First-principles data

rev-vdW-DF2 on r2SCAN+rVV10 geometries gives one Au atom on free-standing monolayer h-BN with a four-atom hole (one N and its three neighbours) whose 6 rim atoms are replaced by O (remark: the same calculation in r2SCAN+rVV10 missed its lab check) an energy relative to the free atom (at the transition state for passing through) of 0.90 eV and an energy relative to an adatom on the pristine sheet (at the transition state for passing through) of 1.27 eV.

rev-vdW-DF2//r2SCAN+rVV10 predicts that the reaction Al(NMe2)* + 2 F* → AlF2(NMe2)(g) at the added Al atom (originally bonded to 5 F) on α-AlF$_3$(01$\bar{1}$2) + 1 AlF$_3$ (in-plane supercell area: 1.92 nm2) (remark: not checked against measurements) has a desorption energy of the etch product of 3.37 eV.